r2SCAN run on Al₂ZnAu₈ in P1̄, (0 0 1) slab, 13.2 Å slab finished: mean NN distance = 2.582 angstrom, separation of the film's two opposite outermost atomic planes = 10.97 angstrom, shortest interatomic distance d_min = 2.511 angstrom
PET-MAD-S 1.6 (machine-learned potential) run on AcCsCl₄ in Fd3̄m finished: B0 = 26 GPa
MACE-MPA-0 (machine-learned potential) run on Ge₂Si in Cmc2₁, (1 0 0) slab, 11.8-Å-thick slab passivated with hydrogen finished: γ (relative to bulk and molecular H₂) = 0.181 J m-2
r2SCAN run on Ga₂In₂As₃Sb in Cm finished: formation energy from the elements = -0.3 eV per atom